Simulation summary

With DFT (LDA), we obtain for Zr5Si3N (P-31m) a near-Fermi-level density of states (DOS, window half-width ≈ 0.4 eV) of 0.455 states/eV per atom.

With HSEsol, we obtain for FeCoSb4(110) surface (P2/m, No. 10) (11.2 Å thin film) a near-Fermi-level density of states (DOS, window half-width ≈ 0.2 eV) of 0.105 states/eV per atom, a spin polarisation in the vicinity of the Fermi level of 37.70 % and a largest single-site spin moment (m_max) of 2.483 Bohr magnetons.

Calculations on TiS2 (C2/m, No. 12) with rVV10 yield a near-Fermi-level density of states (DOS, window half-width ≈ 0.2 eV) of 0.131 states/eV per atom.

With PBEsol+SOC, we obtain for the (100) surface of NpPd2Ge2 (I4/mmm) (8.2 Å film) a work function Φ of 4.09 eV.

With DFT-PBEsol, we obtain for a neutral Sr vacancy in Sr2HFCl2 (P-4m2) (24-atom cell) a total spin moment per cell of 2 Bohr magnetons and a largest single-site spin moment (m_max) of 0.737 Bohr magnetons.

Calculations on Ti2Co6B (Fm-3m, No. 225) with DFT-r2SCAN (remark: doubtful) yield an E_f of -0.30 eV/atom.

Calculations on ordered Ta3W0.5Mo0.5 (I4/mmm, No. 139) with SevenNet-l3i5 (machine-learned potential) (remark: without LO-TO splitting) yield an ω_max(Γ) of 185 cm⁻¹.

Calculations on a Pt-on-Pd substitution in Pd2AgZn (Fm-3m, No. 225) (substitution level 1/16) with DFT-r2SCAN yield a near-Fermi-level density of states (DOS, window half-width ≈ 0.4 eV) of 0.222 states/eV per atom.

Calculations on a neutral Al antisite on the Ag site (site 1 of 3) in Au2Ag5Al (Pbam, No. 55) (32 atoms/cell) with DFT-PBEsol yield a near-Fermi-level density of states (DOS, window half-width ≈ 0.4 eV) of 0.284 states/eV per atom.

With r2SCAN+rVV10, we obtain for Ti2Rh3(001) surface (I4/mmm, No. 139) (14.9 Å thin film) a near-Fermi-level density of states (DOS, window half-width ≈ 0.2 eV) of 0.642 states/eV per atom.

Calculations on HfNb2Ge (Cmcm, No. 63) with r2SCAN-L yield a computed band gap of 0.00 eV.

Calculations on a Mo-on-Hf substitution (3-fold site) in Hf3C2Si (P6_3/mmc, No. 194) (substitution level 1/18) with DFT-PBEsol yield a near-Fermi-level density of states (DOS, window half-width ≈ 0.4 eV) of 0.286 states/eV per atom.